HISS predicts that the (001) surface of Ta2Rh2In (I4/mmm) (8.4 Å film) has an electron work function of 4.8 eV.
r²SCAN predicts that Sc4Pd2AgIn (R-3m) has a unit-cell parameter a of 4.788 Å, a cell length c of 23.53 Å, a density of 6.562 g cm⁻³, a nearest-neighbor distance averaged over all atoms of 2.883 Å and a minimum interatomic distance of 2.847 Å.
MACE-MPA-0+D3(BJ) (machine-learned potential) gives a neutral Na vacancy (V_Na) (4-fold site) in sodium calcium pyrophosphate (Na₂CaP₂O₇) (P1̄, triclinic) (48-atom cell, from the pure elements) a ΔE_f of 3.4 eV.
GGA-PBEsol predicts that a (100) slab of mercury selenide (HgSe) (Pmmn, orthorhombic) (10.8 Å film) has a theoretical band gap of 0.6 eV. Experiment gives bulk HgSe (F-43m) a band gap of 0.0 eV (zero-gap material).